Simulation summary

According to r2SCAN, LaMgAu2Ga (I-4m2) has an average QTAIM atomic volume of La of 22.8 Å^3, an average QTAIM atomic volume of Mg of 6.4 Å^3, an average QTAIM atomic volume of Au of 30.4 Å^3 and an average QTAIM atomic volume of Ga of 19.6 Å^3. At the r2SCAN level, C1 Hf2 Rh6 (Fm-3m) shows a modulus of rigidity (G) of 109 GPa, a modulus of elasticity in tension of 286 GPa, a Poisson's ratio of 0.31, a ρ_calc of 12.9 g/cm3, an incompressibility K of 249 GPa and a universal anisotropic index of 0.17. At the r2SCAN level, Ba4AuIn (C2/c) shows a 5p orbital population per Ba atom (occupied states) of 6.0, a mean energy of the filled barium 5p states measured from the Fermi level of -14.52 eV, a 5d orbital population per Au atom (occupied states) of 9.8, a mean energy of the filled gold 5d states measured from the Fermi level of -4.64 eV, a 5s orbital population per In atom (occupied states) of 1.7 and a mean energy of the filled indium 5s states measured from the Fermi level of -4.92 eV. According to r2SCAN+rVV10, C2H7O8P2Yb (P-1) has a μ_Yb of 0.95 μ_B. According to r2SCAN, FePd (Pmma) has an average Bader charge of Fe of 0.62 e and an average Bader charge of Pd of -0.62 e. At the r2SCAN+U shifted to the HSE06 gap level, BaCoV2O8 (P-3) shows a direct-transition absorption onset at α = 1 × 10⁴ cm⁻¹ of 2.80 eV, a calculated energy difference ΔE (absorption onset minus band gap) of 0.06 eV, a direct-transition absorption onset at α = 10 × 10⁴ cm⁻¹ of 3.04 eV, a direct absorption coefficient at 589 nm of 0.00 per μm and an ideal solar cell efficiency η (thickness L = 0.5 μm, direct absorption) of 7.0 %. According to r2SCAN, Al2 Mg1 Rh3 (P4/mmm) has a N(E_F) of 0.20 per eV per atom. At the r2SCAN+U level, Ba4 Fe3 O12 Y1 (P-1) shows an electron band mass of 2.10 m0. At the r2SCAN level, Ge4 Ir3 Pd1 Y2 (P-4m2) shows a plasma energy of 3.95 eV, a square root of the mean-square Fermi velocity of 4.96 ×10⁵ m/s, a bulk resistivity × electron mean free path of 16.3 ×10⁻¹⁶ Ω m², a lowest plasma frequency ω_p of 2.08 eV, a largest principal value of ω_p of 4.61 eV and a product of bulk resistivity and mean free path (ρ_0λ) along the optimal axis of 12.0 ×10⁻¹⁶ Ω m². At the r2SCAN level, In2 Pd1 Sr8 (C2/m) shows a saturation magnetisation μ_0M_s of 0.018 T and a spin polarization at the Fermi level of 21 %. At the r2SCAN+U level, Ba2BiFeO5 (Cmc21) shows an average Bader charge of Ba of 1.57 e, an average Bader charge of Bi of 1.78 e, an average Bader charge of Fe of 1.72 e and an average Bader charge of O of -1.33 e. According to r2SCAN+rVV10 shifted to the HSE06 gap, C9H10N2S2 (P-1) has a principal index of refraction at λ = 589 nm with vibration direction 44° from c of 1.58, a n(589 nm) at 34° from the a axis of 2.02 and a principal index of refraction at λ = 589 nm with vibration direction 54° from c of 2.61.